We ran DFT (PBEsol) on α-NaFeO2-type HfSrN2 and found that its elastic tensor component C33 is 365.2 GPa, its elastic tensor component C44 is 113.1 GPa, its νH is 0.208, its aggregate compressional wave velocity VP is 6.191 km/s, its polycrystalline shear wave velocity is 3.760 km/s and its elastic Debye temperature θD is 513.7 K.

We ran DFT (PBEsol) on tetragonal GaZnSrGe2 (I-4m2) and found that its elastic tensor component C33 is 69.97 GPa, its elastic tensor component C44 is 30.82 GPa, its Drude plasma energy ħω_p averaged over directions is 5.010 eV, its Drude plasma frequency for light polarized in the basal plane is 5.664 eV, its c-axis unscreened plasma energy is 3.339 eV and its ⟨ρλ⟩ (orientational average) is 17.29 10⁻¹⁶ Ω m².

When tetragonal NbFr2SeBr5 (I4mm) is calculated with DFT (PBEsol), the elastic tensor component C33 is 15.80 GPa, the elastic tensor component C44 is 6.59 GPa, the νH is 0.284, the aggregate compressional wave velocity VP is 1.862 km/s, the polycrystalline shear wave velocity is 1.022 km/s and the elastic Debye temperature θD is 104.0 K.

We ran HSE06 hybrid DFT on tetragonal Al4NP2Bi (P-4m2) and found that its elastic tensor component C33 is 112.6 GPa, its elastic tensor component C44 is 48.48 GPa, its νH is 0.288, its aggregate compressional wave velocity VP is 5.957 km/s, its polycrystalline shear wave velocity is 3.252 km/s and its elastic Debye temperature θD is 401.9 K.

When Ir2Cu2Rh (C2/m) is calculated with DFT (PBEsol) (remark: doubtful: it relaxed to a cell whose proportions differ from the given one's by over 8%), the elastic tensor component C33 is 434.1 GPa, the elastic tensor component C44 is 95.70 GPa, the νH is 0.295, the aggregate compressional wave velocity VP is 5.295 km/s, the polycrystalline shear wave velocity is 2.854 km/s and the elastic Debye temperature θD is 402.6 K.

When hexagonal CuGaSe2 (CGSe) (P63/mmc) is calculated with DFT (PBEsol), the elastic tensor component C33 is 234.9 GPa, the elastic tensor component C44 is 1.30 GPa and the νH is 0.405.

We ran DFT (PBEsol) on tetragonal Mo2ZrHfSi2 (I4mm) and found that its elastic tensor component C33 is 343.1 GPa, its elastic tensor component C44 is 86.40 GPa and its νH is 0.386.

We ran DFT (PBEsol) on hexagonal CuLaAs (P63/mmc) and found that its elastic tensor component C33 is 136.5 GPa, its elastic tensor component C44 is 62.02 GPa, its νH is 0.243, its aggregate compressional wave velocity VP is 4.882 km/s, its polycrystalline shear wave velocity is 2.843 km/s and its elastic Debye temperature θD is 341.9 K.